Calculated properties

We ran HSE06 on r²SCAN geometries on an O atom (bonded to 3 In; to 4 In without the defect; 3.79 Å from the defect) at interstitial H (charge -1; as a hydroxyl; nearest metals Ga at 2.4 Å, Zn at 2.5 Å, Zn at 2.5 Å, In at 2.5 Å and Zn at 2.6 Å) in amorphous phase of In-Ga-Zn-O with 2:1:3 cation stoichiometry (remark: such values missed their lab check; a learned potential made the glass; it may ionize in a larger cell; metals trap two of the electrons, and in HSE06 such forms are almost never as stable as charge +1; includes a lasting rearrangement of the glass) and found that its C_Q(¹⁷O) is 3.94 MHz.
When the reaction AlCH3(g) → AlCH3* (adsorption of a growth species) on clean GaN(10-10) (1.32 nm² cell) is calculated with HSE06-D3(BJ)//r²SCAN+rVV10 (remark: not checked against measurements), the energy of adsorption (negative when energetically favourable) is -3.37 eV.
We ran r²SCAN on r²SCAN+rVV10 geometries on a surface Zn atom (bonded to 3 O, and to Cl of the adsorbate; 1.5 Å below the adsorbate-free surface's top heavy atom) beside reacted Cl2 (split into Cl (on Zn) and Cl (on O and Zn)) on bare amorphous InGaZnO4 (coverage 0.86 per nm²) (remark: one small patch, and a learned potential made the glass; other products may be lower) and found that its ground-state Bader charge of Zn is 1.26 e and its Bader charge of Zn with the core hole (hole charge included) is 1.85 e.
When Ni on Si's site in diamond cubic Si (Fd-3m) (charge -2, spin 1, about C3v symmetry, nucleus: Ni with 4 Si at 2.25 to 2.26 Å, part of the defect and with the most spin) is calculated with PBEsol on HSE06 geometries (remark: transition-metal guests' couplings missed their lab check; the orbital term is left out, and may be large), the ⁶¹Ni anisotropic hyperfine interaction constant b (A_∥ = a + 2b) is 7.18 MHz.
When the reaction SiH2Cl2(g) → SiH2Cl* + Cl* (dissociative adsorption) at two neighbouring atoms of a step's edge (bare Si and bare Si) on bilayer-stepped 4H-SiC(000-1), otherwise H-saturated (lateral cell area of 2.62 nm²) is calculated with r²SCAN+rVV10 (remark: not checked against measurements; a structure isn't fully relaxed; its electronic state is in doubt), the reaction energy from separated reactants to product is -3.14 eV.
We ran r²SCAN-D4//ωB97X-D3(BJ) on the gas-phase ion-pair formation e⁻ + AlMe(OMe) → Al(OMe)⁺ + CH3⁻ + e⁻ (remark: not checked against measurements) and found that its thermodynamic threshold energy at 0 K is 10.11 eV.
When a Mg atom (in Cl3HfMgO; bonded to O, and to 4 O of the surface) of the adsorbed product of the step Mg-O-H* + HfCl4 → Mg-O-HfCl3* + HCl (earlier: MgCp2 binds at O-H and loses Cp as CpH, then H2O replaces the grafted group's Cp with OH, releasing CpH) on (101) surface of α-cristobalite SiO2 with a single-silanol density of 4.9 nm⁻² (coverage = 0.61/nm2) is calculated with r²SCAN ΔSCF on r²SCAN+rVV10 geometries (remark: its lab check passed, but had no case like this; its calibration, in a metal, may not carry over; the product may have lower forms), the Mg 2p3/2 BE (vs. E_vac of the adsorbate-free surface, one-point calibration to experiment) is 56.48 eV.
When the gas-phase dissociative electron attachment e⁻ + RhCp(CO)(PMe3) → Rh(CO)(PMe3) + Cp⁻ is calculated with PBE0-D3(BJ)//ωB97X-D3(BJ) (remark: not checked against measurements), the thermodynamic threshold energy at 0 K is 1.95 eV.
When a Si atom (bonded to 4 O at 1.60 to 1.63 Å; 1.4 Å into the amorphous SiO2 from the Si/SiO2 interface at the channel's upper face) in a stack of HfO2 on SiO2/Si(110) is calculated with r²SCAN ΔSCF on HSE06 geometries (remark: atoms' shifts narrowly missed their lab check; one small model of the interface; the frozen core made Si's shifts 12% too large in test molecules; includes this model's interface dipole), the Si 2p CLS vs. mean BE inside the Si is 3.10 eV.
We ran r²SCAN+rVV10 on rev-vdW-DF2 geometries on an ordered monolayer of the thiol C8H18S (R-SH → RS* + ½ H2, R = octyl) on pristine (111) facet of Ag (grafting density 3.97 molecules/nm², 2 per simulation cell) (remark: not checked against measurements) and found that its work function of the unfunctionalized surface is 4.55 eV.
We ran r²SCAN+rVV10 on anatase-phase TiO2 (film orientation: (001), biaxial strain: -2%, space group: I41/amd, axes: ideal anatase cell with a ≤ b) (remark: this method missed its lab check; r2SCAN+rVV10 missed a lab check of how strain shifts anatase's soft mode) and found that its soft phonon frequency for polarization along a is 268 cm⁻¹, its ω_soft (E ∥ b) is 268 cm⁻¹, its soft-mode frequency (E ∥ c) is 333 cm⁻¹, its soft-mode share of the a-axis lattice permittivity is 0.64, its fraction of the b-axis ionic permittivity due to the soft mode is 0.64 and its soft-mode share of the c-axis lattice permittivity is 1.
When R3m-phase InGaZnO4 doped on the In site at Si/(Si + In) = 11.1 at.% (1.4×10²¹ Si atoms/cm³) (non-SOC calculation, crystal with distinct Ga and Zn layers, ordered array of charge-neutral dopants, undoped lattice constants from r2SCAN) is calculated with TASK on r²SCAN geometries (remark: the same calculation in HSE06 missed its lab check), the theoretical bandgap shift of the undoped host with the same number of added electrons and a uniform compensating background is -0.034 eV, the absorption-edge upshift ΔE (undoped host + jellium, same electron concentration n) is 1.243 eV, the m*_opt (undoped host + jellium, same electron concentration) is 0.473 mₑ and the unscreened Drude plasma energy with the dopants replaced by jellium at the same free-electron density is 1.99 eV.
When the reaction SiMe3(NHSiMe3) → Si2C5H16N* + CH3* (SiMe3(NHSiMe3) = hexamethyldisilazane) on bare Ru(0001) (1.01 nm² cell) is calculated with r²SCAN+rVV10 (remark: this method missed its lab check on barriers), the surface reaction barrier starting from the adsorbed state is 0.51 eV and the ΔE_TS (vs. separated reactants) is -0.55 eV.
We ran RPBE//rev-vdW-DF2 on RuI on CsCl-structured RuSi(110), mixed Ru/Si termination (remark: the same calculation in rev-vdW-DF2 missed its lab check) and found that its formation energy w.r.t. Ru(s) + HI(g) + H2(g) is 0.21 eV.
We ran r2SCAN on a Zn atom (bonded to 4 O; 3.65 Å from the defect) at interstitial H (charge +1; as a hydroxyl; nearest metals Zn at 2.4 Å, Zn at 2.6 Å, Zn at 2.9 Å, In at 2.9 Å and In at 3.4 Å) in amorphous phase of In-Ga-Zn-O with 1:1:2 cation stoichiometry (remark: such values missed their lab check; a learned potential made the glass) and found that its ⁶⁷Zn NMR quadrupolar coupling parameter C_Q is 17.4 MHz and its η (EFG) is 0.78.
When the initial uptake of MoCl5 after the inhibitor (dimethylamino)trimethylsilane (100 Pa; a full layer wherever it stays) on Cu2O(100) with 5.6 bridging OH per nm² (a model of copper's native oxide) versus amorphous SiO2 with 4.1 OH per nm² (precursor at 10 Pa) is calculated with transition-state theory on r²SCAN+rVV10 (no better than guessing on published processes) (remark: this method missed its lab check on sticking probabilities; first steps on ideal surfaces, not a film's selectivity; one patch of a glass that a learned potential made; the slab has a lower form; this approach missed its lab check on selectivity; uptake on oxidised Cu is rough), the log₁₀ of the uptake-rate ratio of oxidized Cu to SiO2 at 250 °C is 2.3.
We ran TASK on an O vacancy with added 2 Cl near the interface of amorphous SiO2 on amorphous InGaZnO4 (model 2) (1.2 Å into the amorphous InGaZnO4 from interface 1) (remark: one site in one model; one charge is only metastable; includes a wider rearrangement of the stack; the same calculation in HSE06 missed its lab check) and found that its ε(+1/0) − E_VBM, a-InGaZnO4 is -0.58 eV.
When the gas-phase dissociative electron attachment e⁻ + Hf(OMe)4(AsH3) → Hf(OMe)4⁻ + AsH3 is calculated with r²SCAN-D4//ωB97X-D3(BJ) (remark: not checked against measurements), the thermodynamic threshold energy at 0 K is 0.68 eV.
We ran PBE0-D3(BJ) on gaseous WCl3(OiPr)3 and found that its shortest W-Cl distance, centre to ligand is 2.319 angstrom, its max. W-Cl bond length (central atom to ligand) is 2.390 angstrom, its shortest W-O distance, centre to ligand is 1.824 angstrom, its max. W-O bond length (central atom to ligand) is 1.840 angstrom, its central W atomic charge from intrinsic atomic orbitals is 1.72 e and its Bader charge of the central W atom is 2.95 e.
When the reaction Mg-O + H2O → Mg-OH + H-O of one molecule with one Mg-O bond in amorphous CaMgSi2O6 (at one 2.02 Å bond picked for a low transition state and for a low product, with the attacked Mg bonded to 5 O, and the leaving O to 1 Si, 1 Mg and 1 Ca at angles of 88° and 118° to the bond) is calculated with rev-vdW-DF2 on r²SCAN+rVV10 geometries (remark: the same calculation in r2SCAN+rVV10 missed its lab check on reaction energies; a learned potential made the glass; other bonds change too; the search is unsure in glasses with a metal; the attacked bond doesn't fully break; includes a lasting rearrangement of the glass), the energy change on reaction, starting from the free gas and the gas-free glass (negative when favoured) is -1.13 eV.
We ran B2GP-PLYP-D3(BJ)//ωB97X-D3(BJ) on the gas-phase dissociative electron attachment e⁻ + RuHF → RuH⁻ + F (remark: not checked against measurements; a ground state's spin is unsure) and found that its thermodynamic threshold energy at 0 K is 3.86 eV.
When an extra Ru atom in amorphous Si4O5N2 (charge 0, mean over cells' lowest sites) is calculated with DD-PBE0 on r²SCAN geometries (remark: not checked against measurements; a learned potential made the glass), the solution energy relative to a free Ru atom is -2.41 eV.
We ran r²SCAN-D4/SMD//B3LYP-D4 with 12 explicit outer waters on the aqueous equilibrium [CoF2(H2O)4] + F⁻ ⇌ [CoF3(H2O)3]⁻ + H2O (remark: the same calculation in ωB97M-V/SMD missed its lab check; the method's mean absolute error on like measurements is 1.9 log units) and found that its decadic logarithm of the complexation constant at 25 °C is 2.1.
When the process e⁻ + HfF(NH2) → HfF⁻ + NH2 (DEA, gas phase) is calculated with r²SCAN-D4//ωB97X-D3(BJ) (remark: not checked against measurements; the spin-orbit correction may lower a closed shell slightly too much), the thermodynamic threshold energy at 0 K is 4.08 eV.
When the ligand transfer F* + Zn(CH3)2 → CH3* + ZnF(CH3), which hands CH3 to a top Al atom (originally bonded to 3 O and 3 F) on fluorinated α-Al2O3(0001) with 15.3 F/nm² (A = 1.37 nm² per surface cell) is calculated with ωB97M-V//r²SCAN+rVV10 (remark: not checked against measurements; a surface atom is also pulled from its site), the ΔE from separated reactants to adsorbed products, prior to desorption is 1.06 eV.
We ran r²SCAN-D4/SMD//B3LYP-D4 on neutral Si–O bond hydrolysis in SiF3–OSi(OH)F2 (SiO2 cluster model) in water (3 additional explicit water molecules, pure water, associative pathway, not the lowest one found) (remark: this method missed its lab check; rough, as a constrained structure stands in for a saddle) and found that its Gibbs free energy of activation ΔG‡ at 25 °C for the greatest climb from the reactants or any previously reached minimum is 30.5 kJ mol⁻¹.
We ran r²SCAN-D4//ωB97X-D3(BJ) on the gas-phase dissociative ionization e⁻ + Mg(OH)(OiPr) → Mg(OH)⁺ + OiPr + 2 e⁻ (remark: not checked against measurements) and found that its thermodynamic threshold energy at 0 K is 11.32 eV.
We ran B2GP-PLYP-D3(BJ)//ωB97X-D3(BJ) on the gas-phase dissociative ionization e⁻ + BH(OtBu) → B(OtBu) + H⁺ + 2 e⁻ (remark: not checked against measurements) and found that its thermodynamic threshold energy at 0 K is 15.91 eV.
We ran r²SCAN+rVV10 with HSE06 band edges on interstitial Mg in 2H-WSe2 (P63/mmc) (in the growth that favours it most, with chemical potentials relative to the elements of -2.03 eV for Mg) (remark: a lower state may be missing; not checked against measurements) and found that its defect formation energy at the valence band maximum (q = +2) is 1.33 eV, its defect formation energy at the valence band maximum (q = +1) is 2.53 eV, its defect formation energy at the valence band maximum (q = 0) is 3.94 eV and its defect formation energy E^f for a mid-gap Fermi level is 2.83 eV.
When substitutional Cu on the Si site (CuSi) in sinoite (N2OSi2) (charge -1, spin 1, about C1 symmetry, nucleus: Cu with 1 O at 1.82 Å and 3 N at 1.87 to 1.91 Å, part of the defect and with the most spin) is calculated with r²SCAN on HSE06 geometries (remark: transition-metal guests' couplings missed their lab check; much of the isotropic part may be the PAW potential's error; the orbital term is left out, and may be large), the Fermi contact contribution to the ⁶³Cu hyperfine coupling is -174 MHz.
We ran r²SCAN+rVV10 on Ca-Ta co-doped wurtzite GaN with 25% Ca and 12.5% Ta on the cation sites (zero pressure, one Ga30Ca12Ta6N48 SQS) (remark: not checked against measurements) and found that its v_L along c at constant D is 5.21 km s⁻¹.
We ran r²SCAN-D4//ωB97X-D3(BJ) on the gas-phase dissociative ionization e⁻ + CBrI3 → CBrI2 + I⁺ + 2 e⁻ and found that its thermodynamic threshold energy at 0 K is 11.75 eV.